Calculated properties

| crystal | system | method | result |
|---|---|---|---|
| reactant complex of the gas-phase abstraction Ru(chd)(CO)3 + NH2 → Ru(cyclo[CH2CHCHCHCHCH])(CO)3 + NH3 | doublet; chd: 1,3-cyclohexadiene | ωB97X-D3(BJ) | C-H internuclear distance for the bond broken in going from reactants to products 1.10 Å; Mayer bond index of the C-H bond that the reaction cleaves 0.94; r_N–H (bond formed during the reaction) 2.57 Å; MBO(N–H) for the bond formed during the reaction 0.00 |
| gas-phase abstraction Ru(cymene)(chd) + H → Ru(cyclo[C(CH(CH2)(CH3))CHCHC(CH3)CHCH])(chd) + H2 | chd: 1,3-cyclohexadiene, cymene: p-cymene | ωB97X-D3(BJ) | length of the reacting C–H bond in the first reactant 1.10 Å; C–H Mayer bond order in the first reactant (reacting bond) 0.97; Hirshfeld charge of Ru in the first reactant 0.32 e; q_Hirshfeld(C) at the reaction site in the first reactant -0.12 e |